At the r²SCAN+rVV10 level, a wurtzite Al$_{0.67}$Sc$_{0.33}$N(0001) film sandwiched between two Mo(110) electrodes under short-circuit boundary conditions (8 cation planes thick, ordered alloy with zigzag chains of the rarer cation, at -1% biaxial strain, bcc Mo strained to fit the film, abrupt single-domain model, planes counted from the interface that the polarization points away from) (remark: not checked against measurements; the electrode is strained by up to 5.3%) shows a DOS(E$_{F}$) of cation plane 7 of 0.010 per eV per cation and a DOS(E$_{F}$) of cation plane 8 of 0.055 per eV per cation.

According to DFT-LDA, wurtzite AlN alloyed with Li and Hf at 2.08% and 4.17% of the cation sites, respectively (stress-free, one quasi-random Al45Hf2LiN48 cell, uniform polarization reversal through the layered hexagonal structure) (remark: the same calculation in r2SCAN+rVV10 missed its lab check; real films switch at far lower fields) has an intrinsic coercive field from max. dE/dP along the path, forward switching of 22.0 MV/cm and an intrinsic coercive field from the maximum slope of the switching path, backward of 21.9 MV/cm.

According to ωB97X-D3(BJ), the transition state of the gas-phase ligand metathesis of MoO$_{2}$Br$_{2}$ with SiCl(CH$_{3}$)$_{3}$ yielding MoO$_{2}$BrCl and SiBr(CH$_{3}$)$_{3}$ (singlet path) has a Si-Br distance (forming bond) of 2.67 Å and a Mayer's bond order for the nascent silicon-bromine bond of 0.46.

According to PBEsol on HSE06 geometries, an Au substitutional on Ga in GaN (charge 0, spin 1, about Cs symmetry) (remark: the ground state is unsure) has a N↑ − N↓ summed over all Au atoms of 0.59 electrons, a N↑ − N↓ summed over all Ga atoms of 0.07 electrons and a N↑ − N↓ summed over all N atoms of 1.34 electrons.

According to r²SCAN+rVV10, the band of the rock of CH2 bonded to two C (the higher in wavenumber of 2 such; one mode per cell) at the reacting site after the step Ru(chd)(CO)3 → Ru(chd)(CO)2* + CO (chd = 1,3-cyclohexadiene) on hydroxylated (101) face of α-cristobalite SiO$_{2}$ with 4.9 OH nm⁻² present as single silanols (1.6 nm² cell) (remark: such values missed their lab check in r2SCAN+rVV10; the product may have lower forms) has a harm. freq. of 1043 1/cm.

At the harmonic transition-state theory on optB88-vdW//rev-vdW-DF2 level, the reaction Mo(CH2CHCH2)Cp(CO)2* + O* → Mo(CH2CHCH2)(CO)2* + cyclo[CH(O)CHCHCHCH]* on Mo(321) (remark: the same calculation in rev-vdW-DF2 missed its lab check on barriers; the barrier may be far too high, as the path may not begin at the reactant's lowest pose; only an estimate, as no saddle converged) shows a log10 k$_{b}$ (s⁻¹ per site, unit coverages) at 300 °C of -4.8.

According to r²SCAN+rVV10//rev-vdW-DF2, Ni(iPr-dad)2 adsorbed on Al/Ni-terminated NiAl(110) precovered with 0.6 iPr-dad per nm² (1.64 nm² cell, iPr-dad: 1,4-diisopropyl-1,4-diazabutadiene) (remark: the same calculation in rev-vdW-DF2 missed its lab check on clean surfaces) has an E$_{ad}$ (negative = bound) of -1.24 eV and a change in adsorbate binding energy from the clean surface (positive = weakened, negative = strengthened) of -0.01 eV.

At the DD-RSH-CAM level, Al on Sn's site in rutile SnO2 [P42/mnm] (remark: the carriers may be the host's own; a charge may not be stable; this method missed its lab check) shows a maximum stable charge state of 3 e.

At the r2SCAN meta-GGA level, Cu on Si's site at the C core of the 90° Shockley partial in SiC [F-43m, No. 216] (Burgers vector 1/6⟨112⟩, line along ⟨110⟩, glide plane (111), core structure: glide set, with the double-period reconstruction, one defect per 12.3 Å of line) (remark: not checked against measurements) shows a 0/-1 charge-state transition energy at the dislocation core, referenced to the bulk valence band edge of 0.94 eV, an ε(+1/0) − E$_{VBM}$ in the bulk of 0.08 eV, an ε(0/-1) − E$_{VBM}$ in the bulk of 1.10 eV and an ε(-1/-2) − E$_{VBM}$ in the bulk of 1.68 eV.

At the LAK on r²SCAN geometries level, an In atom (bonded to 5 O and 1 H; to 6 O without the defect; 2.07 Å from the defect) at an O vacancy holding one H (charge -1; as H on metal; the missing O was bonded to 1 In, 1 Ga and 2 Zn; nearest metals Ga at 2.0 Å, Zn at 2.1 Å, Zn at 2.1 Å, In at 2.5 Å and Ga at 3.3 Å) in amorphous mixed oxide of indium, gallium and zinc in the atomic proportions 3:1:2 (remark: such values missed their lab check, which had only other elements; a learned potential made the glass; it may ionize in a larger cell; metals trap two of the electrons, and in HSE06 such forms are almost never as stable as charge +1) shows a ¹¹⁵In quadrupolar coupling constant C_Q of -160 MHz.

According to one-shot HSE06 on r²SCAN+rVV10 orbitals and geometries, a free-standing (100) film of 6 cation layers cut from polar orthorhombic (Pca21) ZrO2 (polar axis c, 1×2 cell, bare, doped with 1 N for O and 1 F for O per 51 Å² cell, dopants in the second cation layer) (remark: not checked against measurements; the doped film is only metastable) has an E$_{sol}$(N), HF and NH$_{3}$ consumed, H$_{2}$O released of 1.702 eV per N.

According to LAK on r²SCAN geometries, an In atom (bonded to 5 O at 2.07 to 2.23 Å) in In$_{2}$O$_{3}$ in the amorphous state (defect-free, quenched sample 7) (remark: such values missed their lab check, which had only other elements; a learned potential made the glass) has a ¹¹⁵In quadrupolar coupling constant C_Q of 196 MHz.

According to TASK, interstitial H near the interface of amorphous Al2O3 on ZnO(11-20) (0.8 Å into the ZnO from interface 1, bonded to 1 O at charge +1, bonded to 2 Zn at charge -1) (remark: one site in one model; not converged with the cell's size; its depth differs with its charge; the same calculation in HSE06 missed its lab check) has an effective correlation energy U (negative for negative-U behavior), charge state 0 of -4.12 eV.

According to RPBE//rev-vdW-DF2, RhF6 adsorbed on Rh(111) precovered with 6.0 NH per nm² (1.01 nm² cell) (remark: the same calculation in rev-vdW-DF2 missed its lab check on clean surfaces; the layer rearranges into a higher form than its reference, and a lower one may exist) has an E$_{ad}$ (negative = bound) of -3.51 eV and a change in adsorbate binding energy from the clean surface (positive = weakened, negative = strengthened) of -0.45 eV.

According to HSE06 hybrid DFT, interstitial Au in zinc-blende CdTe [F-43m] (remark: a lower state may be missing; this method missed its lab check) has a maximum stable charge state of 1 e and a lowest stable charge state of 0.00 e.

According to DD-PBE0 on HSE06 geometries, a S substitutional on O neighboring interstitial F in monoclinic HfO$_{2}$ [P2$_{1}$/c, No. 14] (charge 0, spin 1/2, on the O site with 3 Hf at a mean 2.08 Å, about C1 symmetry, nucleus: O with 3 Hf at 2.06 to 2.12 Å, 2.48 Å from the atom with the most spin) (remark: this charge is never the stable one) has a ¹⁷O A$_{iso}$ of -30.9 MHz, an anisotropic part b of the ¹⁷O hyperfine interaction (A∥ = a$_{iso}$ + 2b) of -17.1 MHz, a C$_{Q}$(¹⁷O) of -1.27 MHz and a site spin magnetisation (Voronoi-cell integration) of 0.103 electrons.